DFT results

According to PBE0-D3(BJ)/SMD//B3LYP-D4, the aqueous oxidation of the Ge-Si bond of GeH3-SiH3 (a cluster model of SiGe) by H2SO5 (3 further explicit waters, etchant at 1 mol/L, its parts already together, one-step oxidation) (remark: this method missed its lab check) has a Gibbs energy of the reactant complex relative to the separated reactants (25 °C) of 28.7 kJ/mol, a Gibbs energy of the transition state relative to the separated reactants (Ge-O forms, Si-O forms, Ge-Si breaks, O-O breaks and 2 H transfers, 25 °C) of 114.9 kJ/mol and a Gibbs energy of the product complex relative to the separated reactants (25 °C) of -410.6 kJ/mol.
According to r2SCAN+rVV10, the band of the antisymmetric C-H stretch of CH3 bonded to N (the lower in wavenumber of 2 such; 2 modes per cell) at the reacting site before the step N-Hf(NH2)(NEtMe)2* + NH3 → N-Hf(NH2)2(NEtMe)* + HNEtMe (earlier: Hf(NEtMe)4 binds at N-H and loses NEtMe as HNEtMe, then NH3 replaces the grafted group's NEtMe with NH2, releasing HNEtMe) on β-Si₃N₄(0001) covered with NH₂ (6.0 nm⁻²) and NH (6.0 nm⁻²) (computational cell 1.5 nm² in area) (remark: such values missed their lab check in r2SCAN+rVV10) has a harmonic wavenumber of the band's lowest mode of 2943 cm-1, a harmonic wavenumber of the band's highest mode of 2949 cm-1, a harmonic wavenumber (as seen by a field normal to the surface) of 2944 cm-1 and a harmonic wavenumber (as seen by a field parallel to the surface) of 2949 cm-1.
According to transition-state theory with Eckart tunneling on PW6B95-D3(BJ)//ωB97X-D3(BJ), the gas-phase conversion of Sn(CH₃O)(CH₃)₃ to Sn(CH₃O)₂(CH₃)₂ via protonolysis by CH₃OH with release of CH₄ (remark: the same calculation in ωB97M-V missed its lab check on rates) has a log10 of the rate constant in cm³ molecule⁻¹ s⁻¹ (100 °C, high-pressure limit) of -30.7, a log10 of the rate constant in cm³ molecule⁻¹ s⁻¹ (200 °C, high-pressure limit) of -27.3, a log10 of the rate constant in cm³ molecule⁻¹ s⁻¹ (300 °C, high-pressure limit) of -25.1 and a log10 of the rate constant in cm³ molecule⁻¹ s⁻¹ (400 °C, high-pressure limit) of -23.5.
According to r2SCAN molecular dynamics, one impact of a neutral 25 eV Ar atom on GaN(0001) with θ(Cl) = 3/4 ML, 1 ML being one per top Ga (impact along the surface normal, aimed at 0.1 Å from the centre of the broadest gap between the top-lying atoms, b = 0.89 Å relative to Ga 0.1 Å below the top and b = 0.96 Å relative to N 0.7 Å below the top, slab at 0 K) (remark: not checked against measurements; one trajectory, not a mean) has a kinetic energy of the reflected Ar of 2.54 eV, a share of its energy that the reflected Ar keeps of 10.1 %, an exit angle of the reflected Ar (from the normal) of 13 degrees and a scattering angle of the reflected Ar (from its incident direction) of 167 degrees.
According to LC-ωPBE-D3(BJ)/SMD//B3LYP-D4, the aqueous oxidation of the Si-Ge bond of Si(GeH3)(OH)2-GeH3 (a cluster model of SiGe) by HO2⁻ (4 further explicit waters, etchant at 1 mol/L, multistep oxidation) (remark: this method missed its lab check; ωB97M-V's barriers for Ge and SiGe are far above those from measured etch rates) has a Gibbs energy barrier at 25 °C (largest rise from the reactants or any minimum reached first) of 62.7 kJ/mol and a log10 of the Eyring rate per bond in s⁻¹ (25 °C, 1 mol/L of etchant) of 1.8.
At the HSE06+D3(BJ)//r2SCAN+rVV10 level, a single Na adatom on bare AlN(10-10) (remark: the same calculation in r2SCAN+rVV10 missed its lab check on metal adatoms) shows an adsorption energy from the free atom (negative if bound) of -1.452 eV.
At the RPBE on r2SCAN geometries level, cobalt impurity atoms dissolved in Ni₃Si (Pm3̄m) (rich limits from the elemental reference phases or the onset of spontaneous vacancy formation, neglecting secondary compound phases) (remark: not checked against measurements) shows an equilibrium activation energy of diffusion as an interstitial, from its most stable site (Ni-rich) of 3.38 eV and an equilibrium activation energy of diffusion as an interstitial, from its most stable site (Si-rich) of 3.95 eV.
At the r2SCAN meta-GGA level, a Mnᵢ center in t-HfO₂ (remark: this charge state isn't settled) shows a distance from the Mn atom to its nearest neighbour, O (charge +7) of 1.82 Å, a distance from the Mn atom to its nearest neighbour, O (charge +6) of 1.82 Å, a distance from the Mn atom to its nearest neighbour, O (charge +4) of 1.85 Å, a distance from the Mn atom to its nearest neighbour, O (charge +3) of 1.86 Å, a distance from the Mn atom to its nearest neighbour, O (charge 0) of 2.15 Å and a distance from the Mn atom to its nearest neighbour, O (charge -2) of 2.01 Å.
At the HSE06 ΔSCF level, an O atom (bonded to 1 O at 1.43 Å and 1 Si at 1.65 Å with an angle of 107°; bonded to the added O; 1.2 Å into the amorphous SiO2 from the interface) at interstitial O (charge 0; 1.6 Å into the amorphous SiO2 from the interface) in a stack of amorphous InGaZnO₄ capped with amorphous SiO₂ (remark: atoms' shifts narrowly missed their lab check; one small model of the interface; includes this model's interface dipole) shows a core-level O 1s binding-energy shift (relative to the mean line inside the amorphous InGaZnO4 without the defect) of 3.12 eV.
According to r2SCAN meta-GGA, Ti impurity at the Σ9 (114)[11̄0] symmetric tilt grain boundary in face-centered cubic Rh (most stable site, solute coverage of 1 atom per 1.23 nm²) has a shortest Ti-Rh distance from the solute of 2.61 Å, a Bader charge of the Ti solute of 1.57 e and a Voronoi volume of the Ti solute of 15.0 Å³.
According to rev-vdW-DF2//r2SCAN+rVV10, the reaction Si-H* + MnCp2 → Si-Mn(C5H5)* + CpH (ligand exchange on a hydrogen-ended surface) on 2×1-reconstructed Si(100) with each dimer atom terminated by one H (slab model with a 1.18 nm² lateral cell) (remark: not checked against measurements; a higher saddle may lie on the way; a spin crossing wasn't calculated; its electronic state is in doubt; the path was followed in a higher electronic state; the saddle covers only a later part of the step) has an activation barrier (from the adsorbed state) of 1.00 eV, a transition-state energy (relative to the separated reactants) of -0.64 eV and an overall barrier (largest rise from any state to a later one, desorption included) of 1.75 eV.
At the r2SCAN+rVV10 level, a zero-bias junction of FE Hf₀.₅Zr₀.₅O₂(001) (Pca2_1) with O-terminated RuO₂(100) on both sides (8 cation planes thick, ordered alloy, rutile RuO2 strained to fit the film, abrupt single-domain model, polarization counted from cubic fluorite, with 1/2 O removed and 1/2 F added for each outermost cation at its top interface, polarized toward the top interface, planes counted from the interface that the polarization points away from) (remark: not checked against measurements; an electrode reconstructed) shows a mean cation Bader charge in cation plane 1 of 2.66 e, a mean cation Bader charge in cation plane 2 of 2.67 e, a mean cation Bader charge in cation plane 3 of 2.67 e, a mean cation Bader charge in cation plane 4 of 2.67 e, a mean cation Bader charge in cation plane 5 of 2.67 e and a mean cation Bader charge in cation plane 6 of 2.67 e.
According to RPBE, Ru substituting for Mo at the (211) twin boundary in C11b MoSi2 (one solute atom per 0.85 nm²) (remark: not checked against measurements) has a segregation energy from a substitutional site in bulk MoSi2 (negative if bound) (most stable site) of -0.53 eV.
At the HSE06 hybrid DFT level, the (Ga_{Al} + Hf_{Al}) complex in sapphire (Al₂O₃) (charge 0, spin 1/2, about C3 symmetry, nucleus: O with 4 Al at 1.86 to 1.99 Å, 4.95 Å from the atom with the most spin, mean of 3 alike) (remark: this charge is never the stable one) shows a principal ¹⁷O hyperfine value (smallest in size) of -2.89 MHz, a principal ¹⁷O hyperfine value (middle in size) of -2.99 MHz, a principal ¹⁷O hyperfine value (largest in size) of -4.93 MHz and a core-polarization part of the isotropic ¹⁷O hyperfine coupling of 0.40 MHz.
According to ωB97M-V//ωB97X-D3(BJ), the gas-phase dissociative electron attachment e⁻ + Ti(OMe)3(OSiMe3) → Ti(OMe)3 + OSiMe3⁻ (remark: not checked against measurements) has a thermochemical threshold energy at 0 K of 1.78 eV.
At the LAK on r2SCAN geometries level, an O atom (bonded to 1 In and 2 Ga; to 2 In and 2 Ga without the defect; 3.68 Å from the defect) at an O vacancy holding two H (charge +2; as one H on metal and a hydroxyl; the missing O was bonded to 1 In and 2 Ga; nearest metals Ga at 1.8 Å, Ga at 2.0 Å, In at 2.6 Å, In at 3.3 Å and In at 3.3 Å) in non-crystalline In-Ga oxide of metal composition In:Ga = 2:1 (remark: such values missed their lab check; a learned potential made the glass; includes a lasting rearrangement of the glass) shows a quadrupole coupling C_Q of ¹⁷O of -3.20 MHz.
At the r2SCAN+rVV10 level, a single Ti adatom on Ta(110) under 1.5% of biaxial tension (remark: not checked against measurements; functionals disagree on its spin) shows a hopping diffusion barrier in the easiest direction of 0.233 eV.
According to r2SCAN molecular dynamics, the recoil ejection of Ge from the surface of bare Si0.5Ge0.5(100), with buckled dimers (p(2×2)) (kick along the outward normal to the Ge atom, which has 3 Ge-Ge and 1 Ge-Si bonds to the surface and lies 1.50 Å below the highest atom, 1.22 nm² cell at 0 K, one trajectory after a recoil of 9.73 eV) has a magnetic moment within the Ge's atomic spheres (at 92.29 fs) of 0.45 μB, a magnetic moment within the Ge's atomic spheres (at 112.6 fs) of 0.58 μB, a magnetic moment within the Ge's atomic spheres (at 136.05 fs) of 0.67 μB, a magnetic moment within the Ge's atomic spheres (at 167.85 fs) of 0.72 μB and a magnetic moment within the Ge's atomic spheres (at 199.64 fs) of 0.75 μB.
According to r2SCAN+rVV10//rev-vdW-DF2, the decomposition of CH₃CH(CH₃)NCHCH₃* into CH₃CH(CH₃)NCCH₃* and H* over Ni/Si-terminated NiSi(010) (lattice constants ordered b < a < c) (remark: the same calculation in rev-vdW-DF2 missed its lab check) has an activation barrier from the adsorbed reactant of 0.76 eV and an energy of the transition state relative to the gas-phase reactant of -1.81 eV.
According to HSE06 hybrid DFT, a Pt_{B} center in zinc-blende BN has a zero phonon line (hole capture at charge -1) of 3.56 eV, a relaxation energy (hole capture at charge -1) of 0.51 eV, a mean phonon energy (hole capture at charge -1) of 118 meV, a lower bound on the Huang Rhys factor (hole capture at charge -1) of 4.3, a classical barrier to nonradiative capture (hole capture at charge -1) of 4.54 eV and an emission peak if radiative (hole capture at charge -1) of 3.05 eV.
At the r2SCAN+rVV10 with HSE06 band edges level, B on Al's site in GaAlSb2 (P-4m2) (an ordered alloy, in the growth that favours it most, with chemical potentials relative to the elements of 0 eV for B and -0.48 eV for Al) (remark: the defect may not keep this charge in a larger cell; not checked against measurements) shows a formation energy with Fermi level at valence band top (charge -1) of 3.24 eV.
At the RPBE level, N₂ on an otherwise clean Pt(111) surface (adsorbed as the whole molecule, 0.94 per square nanometre) shows a shortest bond from adsorbate N to surface Pt of 1.98 Å.
According to DFT (PBEsol), the band of the skeletal bend at N bonded to two C and two Zr (mixed with the antisymmetric Zr-N stretch of N bonded to two C and two Zr; skeletal bend at Zr bonded to N and six O; the lower in wavenumber of 2 such; one mode per cell) at the reacting site after the step SiMe3(NMe2) → SiMe3* + NMe2* on clean (1̄11) facet of m-ZrO₂ (computational cell 1.3 nm² in area) (remark: not checked against measurements; the product may have lower forms; less sure, as it couples to atoms that were held; rough, from few k-points) has an infrared intensity (per cell, summed over both in-plane directions) of 150 km/mol.
According to RPBE, Ag diffusion along the coincidence interface of Ir(111) with O-terminated α-quartz SiO2(0001) (matched at 13:4 surface cells, rotated by 13.9°, SiO2 strained by -0.4% and -0.4%) (remark: the same calculation in r2SCAN missed its lab check; an idealized interface) has an energy of the substitutional Ag above the most stable state of Ag there of 0.10 eV, an energy of the pair of substitutional Ag and a vacancy on Ir sites above the most stable state of Ag there of 0.00 eV and an energy of the Ag interstitial or interstitialcy above the most stable state of Ag there of 0.97 eV.
According to PBE0-D3(BJ), the gas-phase reaction Zn(C2H5)2 → Zn(C2H5) + C2H5 (remark: not checked against measurements) has a reaction enthalpy at 298 K of 260.3 kJ/mol and a reaction entropy at 298 K and 1 bar of 179 J/(mol K).
At the r2SCAN on HSE06 geometries level, a Rh_{Si} center in 4H-SiC (4H polytype, charge -1, spin 1, on the hexagonal site of Si, about Cs symmetry, nucleus: C with 4 Si at 1.87 to 1.89 Å, 4.77 Å from the atom with the most spin, mean of 2 alike) (remark: the ground state is unsure; in a test radical the isotropic part was over 25% off the all-electron value) shows an isotropic ¹³C hyperfine coupling a of 9.99 MHz and an axial ¹³C hyperfine coupling b (A∥ = a + 2b) of 0.83 MHz.
According to DD-PBE0 on HSE06 geometries, the (Al_{Hf} + Ti_{Hf}) complex in HfZrO₄ (Pc) (polar orthorhombic phase, Hf and Zr in alternate (001) planes, charge 0, spin 1/2, about C1 symmetry, nucleus: Zr with 7 O at 2.05 to 2.34 Å, 3.57 Å from the atom with the most spin) (remark: a lower, rearranged state exists) has a quadrupole coupling eQVzz/h of ⁹¹Zr of -27.8 MHz and a net spin on the atom (in its Voronoi cell) of -0.001 electrons.
According to RPBE on rescaled rev-vdW-DF2 geometries, TiN(100) with one Ti at 4.2 Å depth replaced by Br (remark: the same calculation in rev-vdW-DF2 missed its lab check on pure metals) has a substitution energy (Br taken from gaseous HBr minus ½ H2, Ti returned to solid Ti) of 9.98 eV.
According to HSE06 hybrid DFT, O_i in the interfacial region of Al₂O₃ on Ge(001) (0.1 Å into the amorphous Al2O3 from interface 2, the lower (001) face of Ge against Al2O3, bonded to 1 Al + 2 Ge at charge 0, bonded to 2 Ge at charge -2) (remark: one site in one model; its rebonding leaves an atom further out short of a bond; the defect moves or rebonds away from this site) has a net spin moment (charge state -1) of 1 μB, a length of the O atom's shortest bond, to Ge (charge state -1) of 1.733 Å, an intrinsic atomic orbital (IAO) charge of the O atom (charge state -1) of -0.78 e and a largest Hirshfeld spin of one atom, on Ge (charge state -1) of 0.22 μB.
At the HSE06 hybrid DFT level, the (Ag_{Zn} + Al_{Zn}) complex in ZnO (minimum-energy configuration at every charge state) (remark: not checked against measurements) shows a relaxation volume (charge +1, Fermi level at the valence band top) of 4.0 Å³, a relaxation volume (charge +1, Fermi level at the conduction band bottom) of 6.6 Å³, a slope of the formation energy with tensile biaxial strain in the (001) plane (charge +1, Fermi level at the valence band top) of -110 meV/%, a slope of the formation energy with tensile strain under uniaxial stress along [100] (charge +1, Fermi level at the valence band top, minimum over orientations) of -53 meV/% and a slope of the formation energy with tensile strain under uniaxial stress along [100] (charge +1, Fermi level at the valence band top, maximum over orientations) of -13 meV/%.
At the RPBE//r2SCAN+rVV10 level, the reaction BH2* → BH* + H* (decomposition of an adsorbed fragment; the group's H moves to a surface Ge atom that is three or more bonds from its site, and its B atom bonds to a surface Ge atom that is two bonds from its site) at the two atoms of one dimer (Ge-BH2 and Ge-H) on otherwise clean Ge(001)-2×1, strained by −1.5% in its plane (2.48 nm² cell) (remark: not checked against measurements; the surface rearranged as it relaxed) shows a reaction energy (to the product, at the best site found) of 0.15 eV.
According to LAK with a full core hole on r2SCAN geometries, an O atom (of a hydroxyl; neighbours In at 2.08 Å (which has 5 O), In at 2.10 Å (5 O); H at 0.997 Å; 1.0 Å from the defect) at interstitial H (charge +1; as a hydroxyl; nearest metals Zn at 2.5 Å, In at 2.6 Å, In at 2.7 Å, In at 3.1 Å and Zn at 3.1 Å) in amorphous In-Zn oxide (In:Zn = 2:1) (1 eV broadening, energy scale calibrated to ZnO's measured peak) (remark: such values missed their lab check; a learned potential made the glass; includes a lasting rearrangement of the glass) has an onset of the O K-edge absorption (where the cross-section reaches 0.25 Mb) of 532.43 eV, a centroid of the O K-edge absorption (over 528 to 548 eV) of 539.60 eV, a peak energy of the O K-edge absorption (1st of 2 peaks) of 533.7 eV and a peak energy of the O K-edge absorption (2nd of 2 peaks) of 540.3 eV.